Calculated properties

With the study of a defect in HSE06 (with r2SCAN's lattice and size correction), we obtain for oxygen substituting for nitrogen (O(N)) in N3 P1 Si1 in Cc an impurity donor depth below the bottom of the conduction band with the HSE06 hybrid functional of 3.03 eV, a defect acceptor charge transition level (CTL) relative to EV from the HSE06 hybrid functional of 2.96 eV and a HSE06 ionization energy of the deepest defect level, measured from the nearer band edge of 2.77 eV.
Calculations on BiAlTeO6 in P312 with r2SCAN meta-GGA yield a D_calc of 6.81 g/cm3, a formation energy ΔEcp relative to the most competing phases of -12 meV per atom and a cohesive energy (E_coh) of 4.63 eV per atom.
Calculations on Li2Si4O9 (lithium tetrasilicate) in Pbcn with r2SCAN+rVV10 yield a total magnetic moment per atom of 0.00 Bohr magnetons per atom.
With HSE06 hybrid DFT, we obtain for Dy1 K5 O4 in Pmmn (remark: 4f moments left out) a total magnetic moment per atom of 0.00 Bohr magnetons per atom.
Calculations on the Hg1 Pd5(001) surface in C2/m (slab: large) with RPBE (remark: relaxed again to a volume 12% larger than its try's) yield a H adsorption energy (RPBE) of -0.10 eV, a S adsorption energy (RPBE) of -0.26 eV and a DFT-RPBE ΔΔE_ads(H − S) of 0.16 eV.
Calculations on CoNiAlSi in F-43m with r2SCAN meta-GGA yield a ΔEf of -0.47 eV per atom.
Calculations on N1 Pd1 Y2 in Cmcm with DFT-LDA yield a computed energy band gap of 0.00 eV.
Calculations on K2 O4 Zr1 in P-1 with r2SCAN meta-GGA yield a total magnetic moment per atom of 0.00 Bohr magnetons per atom.
Calculations on In2 P2 Pt3 in R-3m with r2SCAN+rVV10 yield a rigidity modulus of 46 GPa and a tensile modulus of 123 GPa.
With r2SCAN meta-GGA, we obtain for an isolated Cu solute atom in C2 Hf1 W1 in R3m a dissolution energy of copper of 3.18 eV, an enthalpy of dissolution per Cu atom at saturation of 3.18 eV, a ΔV_rel(Cu) of 9.6 Å3 and a heat of solution at saturation minus that from the element of 0.00 eV.
Calculations on Bi1 In8 in I4/mmm with r2SCAN+rVV10 yield a D_calc of 7.84 g/cm3, a cohesive energy (E_coh) of 2.61 eV per atom and a density of states at the Fermi level of 0.43 per eV per atom.
With r2SCAN+U, we obtain for Ag6CuMn5F36 in P-1 a computed energy band gap of 0.00 eV.
With r2SCAN+rVV10, we obtain for ordered CdTe0.75S0.25 in I-42m a bulk modulus K of 47 GPa.
With r2SCAN meta-GGA, we obtain for YMn2B2C in I4/mmm a rigidity modulus of 79 GPa and a tensile modulus of 197 GPa.
With HSE06 hybrid DFT, we obtain for InTi8Sn7F48 in P4/mmm a computed energy band gap of 1.92 eV.
Calculations on a neutral Ni vacancy in W3Ni4Pt2 in C2/m with r2SCAN meta-GGA yield a change in net spin moment caused by a single vacancy of 0.00 μ_B.